Simulation summary

DFT (r2SCAN) gives HfRh3Ge2 in P6_3/mmc a Ge 4p electron count per atom (filled states) of 2.8 and a normalized first moment of the occupied Ge 4p projected density of states about E_F of -4.44 eV.

DFT (r2SCAN) predicts that Ba2LaTaO6 in P21/c has a Ba 5p electron count per atom (filled states) of 5.9, a normalized first moment of the occupied Ba 5p projected density of states about the VBM of -10.72 eV, a La 5d electron count per atom (filled states) of 1.3, a normalized first moment of the occupied La 5d projected density of states about the VBM of -2.19 eV, a La 4f electron count per atom (filled states) of 0.3 and a normalized first moment of the occupied La 4f projected density of states about the VBM of -1.15 eV.

r²SCAN+U predicts that VSb3(PO4)6 in P1 has a V 3d electron count per atom (filled states) of 3.0, a normalized first moment of the occupied V 3d projected density of states about the VBM of -2.31 eV, a Sb 5s electron count per atom (filled states) of 0.7, a normalized first moment of the occupied Sb 5s projected density of states about the VBM of -12.42 eV, a Sb 5p electron count per atom (filled states) of 1.1 and a normalized first moment of the occupied Sb 5p projected density of states about the VBM of -9.01 eV.

DFT (r2SCAN) gives PtGeAs in P2_1/c a Pt 5d electron count per atom (filled states) of 8.8, a normalized first moment of the occupied Pt 5d projected density of states about the VBM of -4.42 eV, a Ge 4s electron count per atom (filled states) of 1.5, a normalized first moment of the occupied Ge 4s projected density of states about the VBM of -8.73 eV, a Ge 4p electron count per atom (filled states) of 2.6 and a normalized first moment of the occupied Ge 4p projected density of states about the VBM of -3.90 eV.

DFT (r2SCAN) gives Sc6CO5 in C2/m a Sc 3d electron count per atom (filled states) of 1.7, a normalized first moment of the occupied Sc 3d projected density of states about E_F of -4.11 eV, a C 2p electron count per atom (filled states) of 3.4, a normalized first moment of the occupied C 2p projected density of states about E_F of -3.46 eV, an O 2p electron count per atom (filled states) of 5.0 and a normalized first moment of the occupied O 2p projected density of states about E_F of -7.01 eV.

DFT (r2SCAN) gives LaHfNi2 in P4/mmm a La 5d electron count per atom (filled states) of 2.5, a normalized first moment of the occupied La 5d projected density of states about E_F of -1.85 eV, a La 4f electron count per atom (filled states) of 0.2, a normalized first moment of the occupied La 4f projected density of states about E_F of -1.28 eV, a Hf 5d electron count per atom (filled states) of 3.1 and a normalized first moment of the occupied Hf 5d projected density of states about E_F of -2.60 eV.

r²SCAN+rVV10 gives ZrSe2S in P2_1/m a Zr 4d electron count per atom (filled states) of 2.8, a Se 4p electron count per atom (filled states) of 4.4, a normalized first moment of the occupied Se 4p projected density of states about the VBM of -2.82 eV, a S 3p electron count per atom (filled states) of 4.3 and a normalized first moment of the occupied S 3p projected density of states about the VBM of -3.61 eV.

DFT (r2SCAN) gives La2Pd3GeSi4 in P-4m2 a Ge 4s electron count per atom (filled states) of 1.4, a normalized first moment of the occupied Ge 4s projected density of states about E_F of -8.87 eV, a Ge 4p electron count per atom (filled states) of 2.6, a normalized first moment of the occupied Ge 4p projected density of states about E_F of -4.49 eV, a Si 3p electron count per atom (filled states) of 2.7 and a normalized first moment of the occupied Si 3p projected density of states about E_F of -3.50 eV.

DFT (r2SCAN) predicts that MgAg2Au in F-43m has an Ag 4d electron count per atom (filled states) of 9.9, a normalized first moment of the occupied Ag 4d projected density of states about E_F of -4.96 eV, an Au 5d electron count per atom (filled states) of 9.8 and a normalized first moment of the occupied Au 5d projected density of states about E_F of -4.70 eV.

DFT (r2SCAN) gives FeBeSi in Fdd2 a Fe 3d electron count per atom (filled states) of 7.1, a normalized first moment of the occupied Fe 3d projected density of states about the VBM of -1.56 eV, a Si 3p electron count per atom (filled states) of 2.6 and a normalized first moment of the occupied Si 3p projected density of states about the VBM of -4.51 eV.

DFT (r2SCAN) predicts that Ba2NbMoN5 in Cmc2_1 has a Ba 5p electron count per atom (filled states) of 5.9, a normalized first moment of the occupied Ba 5p projected density of states about the VBM of -11.64 eV, a Nb 4d electron count per atom (filled states) of 3.2, a normalized first moment of the occupied Nb 4d projected density of states about the VBM of -2.68 eV, a Mo 4d electron count per atom (filled states) of 3.9 and a normalized first moment of the occupied Mo 4d projected density of states about the VBM of -3.89 eV.

r²SCAN+rVV10 predicts that Rb2PtTeS in Imm2 has a Te 5p electron count per atom (filled states) of 4.7, a normalized first moment of the occupied Te 5p projected density of states about the VBM of -2.44 eV, a S 3p electron count per atom (filled states) of 4.9 and a normalized first moment of the occupied S 3p projected density of states about the VBM of -2.68 eV.

r²SCAN+rVV10 predicts that Ba2Bi2O2Se3 in C2/m has an O 2p electron count per atom (filled states) of 5.2, a normalized first moment of the occupied O 2p projected density of states about the VBM of -2.62 eV, a Se 4p electron count per atom (filled states) of 4.9 and a normalized first moment of the occupied Se 4p projected density of states about the VBM of -1.79 eV.

DFT (r2SCAN) predicts that FrRbAt2O6 in Pm has a Rb 4p electron count per atom (filled states) of 6.0, a normalized first moment of the occupied Rb 4p projected density of states about the VBM of -9.06 eV, an At 6p electron count per atom (filled states) of 2.0, a normalized first moment of the occupied At 6p projected density of states about the VBM of -4.79 eV, an O 2p electron count per atom (filled states) of 5.0 and a normalized first moment of the occupied O 2p projected density of states about the VBM of -1.96 eV.

DFT (r2SCAN) predicts that LaZr in Pbcm has a La 5d electron count per atom (filled states) of 2.4, a normalized first moment of the occupied La 5d projected density of states about E_F of -1.17 eV, a La 4f electron count per atom (filled states) of 0.1, a normalized first moment of the occupied La 4f projected density of states about E_F of -0.75 eV, a Zr 4d electron count per atom (filled states) of 3.0 and a normalized first moment of the occupied Zr 4d projected density of states about E_F of -1.24 eV.

r²SCAN+rVV10 predicts that Cs2PbNb6Cl18 in R-3 has a Cs 5p electron count per atom (filled states) of 6.0, a normalized first moment of the occupied Cs 5p projected density of states about the VBM of -8.32 eV, a Pb 6s electron count per atom (filled states) of 2.0, a normalized first moment of the occupied Pb 6s projected density of states about the VBM of -7.38 eV, a Pb 6p electron count per atom (filled states) of 1.2 and a Nb 4d electron count per atom (filled states) of 3.8.

DFT (r2SCAN) gives pyrite-type OsSe2 an Os 5d electron count per atom (filled states) of 7.0, a normalized first moment of the occupied Os 5d projected density of states about E_F of -1.88 eV, a Se 4p electron count per atom (filled states) of 4.1 and a normalized first moment of the occupied Se 4p projected density of states about E_F of -4.31 eV.

r²SCAN+rVV10 predicts that Cs2BaNp2S7 in I4/mmm has a Cs 5p electron count per atom (filled states) of 6.0, a normalized first moment of the occupied Cs 5p projected density of states about the VBM of -7.70 eV, a Ba 5p electron count per atom (filled states) of 6.0, a normalized first moment of the occupied Ba 5p projected density of states about the VBM of -12.85 eV, a Np 6d electron count per atom (filled states) of 2.7 and a Np 5f electron count per atom (filled states) of 3.9.

DFT (r2SCAN) gives Ag3TiF8 in C222 an Ag 4d electron count per atom (filled states) of 9.7, a normalized first moment of the occupied Ag 4d projected density of states about E_F of -1.81 eV, a Ti 3d electron count per atom (filled states) of 1.7, a normalized first moment of the occupied Ti 3d projected density of states about E_F of -5.60 eV, a F 2p electron count per atom (filled states) of 5.6 and a normalized first moment of the occupied F 2p projected density of states about E_F of -4.38 eV.

DFT (r2SCAN) predicts that ordered Hf0.25Ti0.75 in Pmmn has a Hf 5d electron count per atom (filled states) of 3.3, a normalized first moment of the occupied Hf 5d projected density of states about E_F of -1.73 eV, a Ti 3d electron count per atom (filled states) of 2.9 and a normalized first moment of the occupied Ti 3d projected density of states about E_F of -1.39 eV.

DFT (r2SCAN) predicts that Li4TiTcO6 in C2 has a Ti 3d electron count per atom (filled states) of 2.0, a normalized first moment of the occupied Ti 3d projected density of states about the VBM of -4.57 eV, a Tc 4d electron count per atom (filled states) of 4.8, a normalized first moment of the occupied Tc 4d projected density of states about the VBM of -3.46 eV, an O 2p electron count per atom (filled states) of 5.1 and a normalized first moment of the occupied O 2p projected density of states about the VBM of -3.70 eV.

DFT (r2SCAN) gives InAm2NbO7 in Imma an Am 5f electron count per atom (filled states) of 6.3, a normalized first moment of the occupied Am 5f projected density of states about the VBM of -1.04 eV, a Nb 4d electron count per atom (filled states) of 2.5, a normalized first moment of the occupied Nb 4d projected density of states about the VBM of -5.92 eV, an O 2p electron count per atom (filled states) of 4.8 and a normalized first moment of the occupied O 2p projected density of states about the VBM of -4.32 eV.

DFT (r2SCAN) gives Ag3Zn7Ga in P3m1 a Ga 4p electron count per atom (filled states) of 3.4 and a normalized first moment of the occupied Ga 4p projected density of states about E_F of -3.95 eV.

DFT (r2SCAN) predicts that K5TcO6 in C2/m has a K 3p electron count per atom (filled states) of 5.9, a normalized first moment of the occupied K 3p projected density of states about the VBM of -12.28 eV, a Tc 4d electron count per atom (filled states) of 4.2, a normalized first moment of the occupied Tc 4d projected density of states about the VBM of -4.20 eV, an O 2p electron count per atom (filled states) of 5.0 and a normalized first moment of the occupied O 2p projected density of states about the VBM of -1.48 eV.